Ag4Mg2F9 (C2/c) was studied in r²SCAN, where its E_f equals -2.2 eV per atom.
Within r²SCAN, ScCuAuZn (F-43m) is found to have an E_f of -0.4 eV per atom.
Within r²SCAN+U+rVV10, Li2SrMnCl8 (P-1) is found to have an E_f of -1.8 eV per atom.
Within r²SCAN+rVV10, C10H14O (Cmc21) is found to have an E_f of -0.2 eV per atom.
AgMg2WO6 (P21/c) was studied in r²SCAN, where its E_f equals -2.1 eV per atom.
Within r²SCAN, Pd5PtGa2 (Pbam) is found to have an E_f of -0.4 eV per atom.
La5CuGa4 (P4/mmm) was studied in r²SCAN, where its E_f equals -0.5 eV per atom.
FeAlTeO6 (P-31c) was studied in r²SCAN+U, where its E_f equals -1.9 eV per atom.
Within r²SCAN, CsK4Hg3F12 (Im-3) is found to have an E_f of -2.2 eV per atom.
Within r²SCAN+rVV10, CsK2LaCl6 (R3) is found to have an E_f of -2.5 eV per atom.
Within r²SCAN, YRhSi3 (Cmmm) is found to have an E_f of -0.8 eV per atom.
Rb2CuCr4O14·2H2O (P-1) was studied in r²SCAN+U, where its E_f equals -1.6 eV per atom.